We ran DD-PBE0 on HSE06 geometries on a defect pair of a C atom occupying an O lattice site and a Ti atom occupying a Hf lattice site in ordered Hf0.5Zr0.5O2 [No. 7] (polar orthorhombic phase, Hf and Zr in alternate (001) planes, charge +1, spin 1/2, on the O site with 2 Hf and 1 Zr at a mean 2.11 Å, about C1 symmetry, nucleus: Hf with 6 O at 2.10 to 2.29 Å and 1 C at 2.29 Å, 2.29 Å from the atom with the most spin) (remark: this charge is never the stable one) and found that its net spin on the atom (in its Voronoi cell) is 0.055 electrons. We ran HSE06 hybrid DFT on In on Hf's site next to interstitial Li in monoclinic HfO2 [P21/c] (charge -1, spin 1/2, about C1 symmetry, nucleus: Hf with 7 O at 2.07 to 2.24 Å and 1 Li at 2.53 Å, with the most spin) (remark: this charge is never the stable one) and found that its net spin on the atom (in its Voronoi cell) is 0.303 electrons, its net s spin on the atom (in its PAW sphere) is 0.002 electrons, its net p spin on the atom (in its PAW sphere) is 0.003 electrons and its net d spin on the atom (in its PAW sphere) is 0.271 electrons. We ran RPBE on r²SCAN geometries on vacancy-mediated Ge diffusion in hafnium nitride [No. 225] (on the N sublattice, in a pair with one N vacancy) (remark: not checked against measurements; activation energies built on it missed their lab check) and found that its migration barrier (in all three dimensions) is 3.41 eV and its top of the highest hop in which the guest moves (above the lowest guest-vacancy pair) is 3.41 eV. When an O atom (bonded to 3 In and 1 Zn at 2.13 to 2.32 Å) in a-In-Zn-O (cation ratio In:Zn = 2:1) (no defects, quench #5) is calculated with r²SCAN with semicore states (remark: such values missed their lab check; a learned potential made the glass), the quadrupole coupling C_Q of ¹⁷O is 4.48 MHz. When a Si monovacancy in zircon-type ZrSiO4 (total magnetization (μB): 1 for q = -1, 0 for q = -2, metastable minimum for q = -1) is calculated with HSE06 hybrid DFT (remark: one charge is never the lowest (negative U); such barriers missed their lab check, and real ones can be far lower), the classical capture barrier from the configuration-coordinate curves (electron capture at charge -1) is 1.02 eV, the Marcus capture barrier (electron capture at charge -1) is 0.44 eV and the Marcus capture barrier (hole capture at charge -2) is 0.19 eV. When a defect pair of a N atom occupying an O lattice site and a N atom occupying an O lattice site in anatase titanium dioxide (charge -1, spin 1/2, about C1 symmetry, nucleus: O with 3 Ti at 1.92 to 2.00 Å, 2.53 Å from the atom with the most spin) is calculated with HSE06 hybrid DFT (remark: this charge is never the stable one), the isotropic ¹⁷O hyperfine coupling a is -1.68 MHz, the axial ¹⁷O hyperfine coupling b (A∥ = a + 2b) is -2.18 MHz, the quadrupole coupling eQVzz/h of ¹⁷O is -1.20 MHz, the field-gradient asymmetry η is 0.52, the net spin on the atom (in its Voronoi cell) is 0.014 electrons and the net p spin on the atom (in its PAW sphere) is 0.012 electrons. When a C atom (in C2H5O; bonded to 2 H, O and C) of the adsorbed product of the step OH* + EtOH → OEt* + H2O on hydroxylated bixbyite In2O3(111), with 3.4 bridging OH per nm² (coverage 0.56 per nm²) is calculated with r²SCAN on r²SCAN+rVV10 geometries (remark: the product may have lower forms), the Bader charge of C (ground state) is 0.62 e, the Bader charge of C (with the core hole, counting its charge) is -0.53 e and the adsorbate's gain of Bader electrons with the core hole (which overstates the charge transfer) is 0.19. We ran RPBE ΔSCF on r²SCAN+rVV10 geometries on an O atom (bonded to C and Ir, and to Ir of the surface; one of 3 alike) of intact adsorbed Ir(acac)3 on clean Ir(111) (0.63 nm⁻² coverage) (remark: its lab check passed, but had no case like this) and found that its core-level O 1s binding energy (from the Fermi level, calibrated to one measured line) is 531.32 eV. When an O atom (neighbours Zn at 1.86 Å (which has 4 O), Zn at 1.95 Å (4 O), Zn at 1.99 Å (4 O), In at 2.45 Å (4 O); 3.61 Å from the defect) at an O vacancy with one H 2.1 Å away (charge -1; as H on metal; the missing O was bonded to 3 In; the metals nearest to the vacant site are In at 1.8 Å, In at 2.1 Å, In at 2.5 Å, In at 3.7 Å and In at 3.7 Å) in amorphous 3:1:2 indium-gallium-zinc oxide is calculated with LAK on r²SCAN geometries (remark: such values missed their lab check; a learned potential made the glass; the structure isn't a minimum in HSE06; it may ionize in a larger cell; metals trap two of the electrons, and in HSE06 such forms are almost never as stable as charge +1), the quadrupole coupling C_Q of ¹⁷O is 1.57 MHz and the field-gradient asymmetry η is 0.69. We ran r²SCAN + T-matrix and Boltzmann transport on a Ru atom occupying an Al lattice site in 2H-aluminum nitride (charge state -2, 3 unpaired electrons, free-carrier scattering neglected, directionally averaged) (remark: this method missed its lab check on dopants that give free carriers; the defect's scattering is probably a little low; leaves out scattering by the defect's spin or reorientation) and found that its lattice thermal conductivity at 300 K (1e17 defects/cm³) is 342 W/(m K), its lattice thermal conductivity at 300 K (1e18 defects/cm³) is 326 W/(m K), its lattice thermal conductivity at 300 K (1e19 defects/cm³) is 250 W/(m K), its lattice thermal conductivity at 300 K (1e20 defects/cm³) is 107 W/(m K) and its lattice thermal conductivity at 300 K (1e21 defects/cm³) is 31.0 W/(m K). When a Ga atom (neighbours O at 1.83, 1.85, 1.89 and 1.97 Å; nearest metal Ga at 2.99 Å; 4.15 Å from the defect) at an O vacancy holding one H (charge 0; as H on metal; the missing O was bonded to 1 In and 2 Ga; nearest metals Ga at 1.9 Å, In at 2.2 Å, Ga at 2.3 Å, Ga at 3.1 Å and Ga at 3.5 Å) in a-In-Ga-O (cation ratio In:Ga = 1:5) is calculated with HSE06 on r²SCAN geometries (remark: a learned potential made the glass; this form is never the stable one in HSE06), the net s spin on the atom (in its PAW sphere) is 0.022 electrons, the net p spin on the atom (in its PAW sphere) is 0.030 electrons and the net d spin on the atom (in its PAW sphere) is 0.010 electrons. When the reaction Cu(P(CH3)3)(Cp)* → Cu(Cp)* + P(CH3)3* on Al-terminated θ-CuAl2(001) precovered with 6.6 CH3 per nm² (surface cell area 1.83 nm²) is calculated with rev-vdW-DF2 (remark: this method missed its lab check on clean surfaces' barriers; the surface itself rearranges; the layer rearranges into a higher form than its reference, and a lower one may exist; it binds differently on the clean surface), the energy of the transition state less that on the clean surface, both relative to the gas is 1.58 eV. We ran ωB97X-D3(BJ) on the transition state of the gas-phase protolysis Rh(MeCp)(chd) + CH3OH → Rh(CH3O)(chd) + MeCpH (singlet path; MeCpH: 1-methylcyclopentadiene, chd: 1,3-cyclohexadiene) and found that its H-C distance (forming bond) is 1.33 Å and its H-C Mayer bond order (forming bond) is 0.55. We ran r²SCAN on HSE06 geometries on a defect pair of a Ga atom occupying a Sn lattice site and an O monovacancy in rutile tin dioxide [No. 136] (charge +2, spin 1/2, about Cs symmetry, nucleus: Sn with 6 O at 2.04 to 2.08 Å, 4.7 Å from the atom with the most spin) and found that its net spin on the atom (in its Voronoi cell) is -0.001 electrons. We ran DFT (PBEsol) on antipolar orthorhombic (Pbca) HfO2 with N on 1.56% of the anion sites and F on 1.56% of the anion sites (stress-free, Hf32O62NF cell) (remark: not checked against measurements) and found that its energy relative to the polar Pca21 phase is -15.1 meV per formula unit. When the reaction Ti(N(CH3)2)4* → Ti(CH3NCH2)(N(CH3)2)3* + H* on Si-terminated C54-TiSi2(111) precovered with 8.8 Si per nm² (surface cell area 1.82 nm²) is calculated with RPBE//rev-vdW-DF2 (remark: the search may have missed a lower arrangement of the layer; the clean surface was searched harder than the layer; it binds differently on the clean surface), the energy of the transition state less that on the clean surface, both relative to the gas is -0.36 eV. When a defect pair of a Si atom occupying an As lattice site and a Ga monovacancy in ZB gallium arsenide (q = -2, C3v) is calculated with PBEsol at r²SCAN's lattice, the mean distance from Si to 3 Ga neighbours (for the defect's Si, 64-site cell, one k-point) is 2.408 Å. When a Ga atom (neighbours O at 1.84, 1.85, 1.86 and 1.92 Å; nearest metal Zn at 2.82 Å; 4.86 Å from the defect) at an O vacancy with one H 3.6 Å away (charge 0; as H on metal; the missing O was bonded to 1 Ga and 3 Zn; the metals nearest to the vacant site are Zn at 1.4 Å, Ga at 1.8 Å, Ga at 3.2 Å, Zn at 3.4 Å and Ga at 3.6 Å) in amorphous 1:3:2 indium-gallium-zinc oxide is calculated with HSE06 on r²SCAN geometries (remark: not checked against measurements; a learned potential made the glass; this method's Ga and In couplings were 30 to 70% too small in two measured radicals; the isotropic part lacks core polarization; this form is never the stable one in HSE06), the isotropic ⁶⁹Ga hyperfine coupling is 68.4 MHz, the principal ⁶⁹Ga hyperfine value (smallest in size) is 65.6 MHz, the principal ⁶⁹Ga hyperfine value (middle in size) is 65.7 MHz and the principal ⁶⁹Ga hyperfine value (largest in size) is 73.7 MHz. We ran ωB97M-V/SMD//B3LYP-D4 on the first intermediate in the aqueous cleavage of the Si-O bond of Si(OH)2F-OSi(OH)3 (a cluster model of SiO2) by water (helped by HF) (3 further explicit waters, etchant at 1 mol/L, associative path; at this point: adduct) and found that its Si-O Wiberg bond order (bond to the leaving group) is 0.56, its intrinsic atomic orbital charge on the central Si is 1.93 e and its intrinsic atomic orbital charge on the leaving O is -1.05 e. When a defect pair of a F atom occupying an O lattice site and an O monovacancy in hexagonal lanthanum oxide [No. 164] (charge -1, spin 1, on the O site with 6 La at a mean 2.73 Å and the O site with 4 La at a mean 2.39 Å, about Cs symmetry, nucleus: La with 7 O at 2.36 to 2.78 Å, 5.37 Å from the atom with the most spin, mean of 2 alike) is calculated with HSE06 hybrid DFT, the net spin on the atom (in its Voronoi cell) is 0.021 electrons, the net p spin on the atom (in its PAW sphere) is 0.001 electrons, the net d spin on the atom (in its PAW sphere) is 0.008 electrons and the net f spin on the atom (in its PAW sphere) is 0.003 electrons. We ran LC-ωPBE on a Si dangling bond (backed by three Si, a centre of the Pb family) near the interface of SiO2 on Si(110) (0.9 Å into the Si from interface 1, total charge 0, reaction: Si• + NH3 → Si-NH2 + H) (remark: one path at one site in one model; the bonds that change differ from those named; the released atom ends up bonded, not free; not checked against measurements) and found that its energy of the transition state relative to the neutral dangling bond alone and NH3 in the gas is 1.13 eV. We ran r²SCAN+rVV10//rev-vdW-DF2 on Si3H8 adsorbed on Ni/Si-terminated NiSi(111) precovered with 8.6 CO per nm² (1.16 nm² cell) (remark: the same calculation in rev-vdW-DF2 missed its lab check on clean surfaces; the surface itself rearranges) and found that its adsorption energy (negative if bound) is -0.45 eV. We ran HSE06 ΔSCF on r²SCAN+rVV10 geometries on an N atom (in C12H29HfN3; bonded to 2 C and Hf; N-C 1.38 to 1.46 Å, N-Hf 2.10 Å) of the adsorbed product of the step O-Hf(NEt2)3* + H → O-Hf(NEt2)2(NEtCHMe)* + H2 (earlier: Hf(NEt2)4 binds at O-H and loses NEt2 as HNEt2) on (101)-oriented α-cristobalite SiO2 with a single-silanol surface concentration of 4.9 × 10¹⁴ cm⁻² (0.61 nm⁻² coverage) (remark: not checked against measurements; the product may have lower forms) and found that its core-level N 1s binding-energy shift (relative to N bonded to 2 C and Hf in gaseous Hf(NEt2)4) is 0.73 eV. We ran HSE06 (relaxed in HSE06) on interstitial H in amorphous In-Mg oxide (In:Mg = 5:1) (145-atom sample no. 2, Fermi level at the conduction band minimum, against ½H2) (remark: a learned potential made the glass; the activation energy is too high, to judge by measurements on In-Ga-Zn oxides) and found that its lowest formation energy plus long-range migration barrier (charge +1) is -0.01 eV.